A free-standing [100] nanowire (d = 0.48 nm) of RuAl (ruthenium monoaluminide) in Pm-3m (wire stoichiometry Al2Ru2, 4 atoms in the 1D unit cell, temperature 300 K, axial current flow) was studied in PBEsol + non-self-consistent spin-orbit coupling on rescaled r²SCAN geometries (remark: not checked against measurements), where its ballistic conductance at -0.2 eV relative to the Fermi level equals 4.43 G₀, its ballistic conductance at -0.1 eV relative to the Fermi level equals 4.15 G₀, its ballistic conductance at +0.1 eV relative to the Fermi level equals 3.21 G₀ and its ballistic conductance at +0.2 eV relative to the Fermi level equals 3.00 G₀.
A free-standing [100] nanowire (d = 1 nm) of CuAl2 (copper dialuminide) in I4/mcm (wire stoichiometry Al22Cu11, 33 atoms in the 1D unit cell, temperature 300 K, axial current flow) was studied in RPBE on rescaled r²SCAN geometries (remark: not checked against measurements; partly reconstructed from the ideal cut), where its conductance in the ballistic limit equals 4.46 G₀, its G_ballistic/A equals 0.420 ×10¹⁵ S/m², its ballistic G/A as a fraction of the bulk value equals 0.445 and its (σ/τ)/(σ/τ)_bulk at equal constant τ equals 0.226.
Within PBEsol on rescaled r²SCAN geometries, a free-standing [010] nanowire (d = 1 nm) of NiSi (nickel monosilicide) in Pnma (wire stoichiometry Ni11Si11, 22 atoms in the 1D unit cell, temperature 300 K, axial current flow) (remark: not checked against measurements) is found to have a ballistic conductance at -0.2 eV relative to the Fermi level of 6.47 G₀, a ballistic conductance at -0.1 eV relative to the Fermi level of 6.95 G₀, a ballistic conductance at +0.1 eV relative to the Fermi level of 5.84 G₀ and a ballistic conductance at +0.2 eV relative to the Fermi level of 6.97 G₀.
A free-standing 0.46 nm diameter [100] nanowire of Al3Sc in Pm-3m (4 atoms per repeat, as Al3Sc, 300 K, current along the wire) was studied in RPBE on rescaled r²SCAN geometries (remark: not checked against measurements), where its conductance in the ballistic limit equals 2.15 G₀, its G_ballistic/A equals 0.975 ×10¹⁵ S/m², its ballistic G/A as a fraction of the bulk value equals 1.70, its (σ/τ)/(σ/τ)_bulk at equal constant τ equals 0.716 and its G↑/(G↑ + G↓) in the ballistic limit (↑ = majority spin) equals 49 %.
A free-standing [2-1-10] nanowire (d = 0.47 nm) of Pd2Si (dipalladium silicide) in P-62m (wire stoichiometry Pd5Si3, 8 atoms in the 1D unit cell, temperature 300 K, axial current flow) was studied in PBEsol + non-self-consistent spin-orbit coupling on rescaled r²SCAN geometries (remark: not checked against measurements; partly reconstructed from the ideal cut; functionals differ widely on its moments), where its ballistic conductance at -0.2 eV relative to the Fermi level equals 1.19 G₀, its ballistic conductance at -0.1 eV relative to the Fermi level equals 1.54 G₀, its ballistic conductance at +0.1 eV relative to the Fermi level equals 1.47 G₀ and its ballistic conductance at +0.2 eV relative to the Fermi level equals 1.03 G₀.
A free-standing [111] nanowire (d = 1.33 nm) of IrAl in Pm-3m (wire stoichiometry Al27Ir27, 54 atoms in the 1D unit cell, temperature 300 K, axial current flow) was studied in PBEsol + non-self-consistent spin-orbit coupling on rescaled r²SCAN geometries (remark: not checked against measurements; functionals differ widely on its moments; its moments gain little, and may vanish with more k-points; the k-mesh may miscount a channel), where its conductance in the ballistic limit equals 5.09 G₀, its G_ballistic/A equals 0.283 ×10¹⁵ S/m², its ballistic G/A as a fraction of the bulk value equals 0.911 and its (σ/τ)/(σ/τ)_bulk at equal constant τ equals 0.281.
Within PBEsol on rescaled r²SCAN geometries, a free-standing [111] nanowire (d = 0.95 nm) of Al (aluminium) in Fm-3m (periodic cell of 31 atoms, current parallel to the wire, at 300 K) (remark: not checked against measurements) is found to have a conductance in the ballistic limit of 8.52 G₀, a G_ballistic/A of 0.914 ×10¹⁵ S/m², a ballistic G/A as a fraction of the bulk value of 0.619 and a (σ/τ)/(σ/τ)_bulk at equal constant τ of 0.379.
Within PBEsol + non-self-consistent spin-orbit coupling on rescaled r²SCAN geometries, a free-standing [100] nanowire (d = 0.62 nm) of Mo (molybdenum) in Im-3m (periodic cell of 6 atoms, current parallel to the wire, at 300 K) (remark: not checked against measurements; very sensitive to the Fermi level) is found to have a ballistic conductance at -0.2 eV relative to the Fermi level of 6.31 G₀, a ballistic conductance at -0.1 eV relative to the Fermi level of 5.81 G₀, a ballistic conductance at +0.1 eV relative to the Fermi level of 3.01 G₀ and a ballistic conductance at +0.2 eV relative to the Fermi level of 3.73 G₀.
Within r²SCAN, a free-standing 0.95 nm diameter [100] nanowire of IrSi in Pnma (28 atoms per repeat, as Ir14Si14, 300 K, current along the wire) (remark: not checked against measurements) is found to have a ballistic conductance at -0.2 eV relative to the Fermi level of 4.39 G₀, a ballistic conductance at -0.1 eV relative to the Fermi level of 2.14 G₀, a ballistic conductance at +0.1 eV relative to the Fermi level of 2.88 G₀ and a ballistic conductance at +0.2 eV relative to the Fermi level of 2.22 G₀.
A free-standing [0001] nanowire (d = 0.73 nm) of Os (osmium) in P63/mmc (periodic cell of 13 atoms, current parallel to the wire, at 300 K) was studied in RPBE on rescaled r²SCAN geometries (remark: not checked against measurements; functionals differ widely on its moments), where its conductance in the ballistic limit equals 9.23 G₀, its G_ballistic/A equals 1.66 ×10¹⁵ S/m², its ballistic G/A as a fraction of the bulk value equals 1.18, its (σ/τ)/(σ/τ)_bulk at equal constant τ equals 0.425 and its G↑/(G↑ + G↓) in the ballistic limit (↑ = majority spin) equals 46 %.
A free-standing 0.63 nm diameter [110] nanowire of Cu in Fm-3m (7 atoms per repeat, 300 K, current along the wire) was studied in r²SCAN (remark: not checked against measurements), where its conductance in the ballistic limit equals 5.98 G₀, its G_ballistic/A equals 1.47 ×10¹⁵ S/m², its ballistic G/A as a fraction of the bulk value equals 1.25 and its (σ/τ)/(σ/τ)_bulk at equal constant τ equals 1.15.
A free-standing 1.09 nm diameter [110] nanowire of Ta in Im-3m (24 atoms per repeat, 300 K, current along the wire) was studied in RPBE on rescaled r²SCAN geometries (remark: not checked against measurements; functionals differ widely on its moments), where its ballistic conductance at -0.2 eV relative to the Fermi level equals 8.11 G₀, its ballistic conductance at -0.1 eV relative to the Fermi level equals 11.5 G₀, its ballistic conductance at +0.1 eV relative to the Fermi level equals 10.3 G₀ and its ballistic conductance at +0.2 eV relative to the Fermi level equals 7.08 G₀.
Within RPBE on rescaled r²SCAN geometries, a free-standing [100] nanowire (d = 0.48 nm) of Mo3Al in Pm-3n (wire stoichiometry Al2Mo4, 6 atoms in the 1D unit cell, temperature 300 K, axial current flow) (remark: not checked against measurements) is found to have a ballistic conductance at -0.2 eV relative to the Fermi level of 3.99 G₀, a ballistic conductance at -0.1 eV relative to the Fermi level of 4.00 G₀, a ballistic conductance at +0.1 eV relative to the Fermi level of 3.13 G₀ and a ballistic conductance at +0.2 eV relative to the Fermi level of 2.97 G₀.
A free-standing [100] nanowire (d = 1.64 nm) of CoSi2 (cobalt disilicide) in Fm-3m (wire stoichiometry Co30Si60, 90 atoms in the 1D unit cell, temperature 300 K, axial current flow) was studied in r²SCAN (remark: not checked against measurements; partly reconstructed from the ideal cut; the k-mesh may miscount a channel), where its conductance in the ballistic limit equals 6.14 G₀, its G_ballistic/A equals 0.225 ×10¹⁵ S/m², its ballistic G/A as a fraction of the bulk value equals 0.284 and its (σ/τ)/(σ/τ)_bulk at equal constant τ equals 0.0834.
A free-standing [001] nanowire (d = 0.59 nm) of Mo2N (dimolybdenum nitride) in I41/amd (wire stoichiometry Mo12N6, 18 atoms in the 1D unit cell, temperature 300 K, axial current flow) was studied in PBEsol on rescaled r²SCAN geometries (remark: not checked against measurements; gapped, so only thermal carriers conduct and the value is very unsure), where its conductance in the ballistic limit equals 0.172 G₀, its G_ballistic/A equals 0.0497 ×10¹⁵ S/m², its ballistic G/A as a fraction of the bulk value equals 0.0557 and its (σ/τ)/(σ/τ)_bulk at equal constant τ equals 0.0262.
Within r²SCAN, a free-standing [110] nanowire (d = 1.07 nm) of RhSi (rhodium monosilicide) in P213 (wire stoichiometry Rh23Si23, 46 atoms in the 1D unit cell, temperature 300 K, axial current flow) (remark: not checked against measurements) is found to have a conductance in the ballistic limit of 1.73 G₀, a G_ballistic/A of 0.150 ×10¹⁵ S/m², a ballistic G/A as a fraction of the bulk value of 1.53 and a (σ/τ)/(σ/τ)_bulk at equal constant τ of 0.790.